Computed values

## NiSi₃P₄ (I-42m), -1% (001) biaxial strain
DFT (PBEsol) results
energy difference ΔE with respect to the unstrained lattice: 1.933 meV per atom
mean biaxial stress (tension positive): -1.766 GPa

## AlBN₂ (R3m), [0001] axis strained by +1%, remaining dimensions unchanged
PET-OMAD-S (machine-learned potential) results
energy difference ΔE with respect to the unstrained lattice: 1.600 meV per atom
uniaxial stress σ (positive in tension): 6.293 GPa

## 3C-SiC, -0.5% (001) biaxial strain
GFN1-xTB (tight binding) results
energy difference ΔE with respect to the unstrained lattice: 0.619 meV per atom
mean biaxial stress (tension positive): -1.769 GPa

## GaAlN₂ (P4/mmm), -1.2% (001) biaxial strain
PBEsol+D3 results
energy difference ΔE with respect to the unstrained lattice: 3.758 meV per atom
mean biaxial stress (tension positive): -5.965 GPa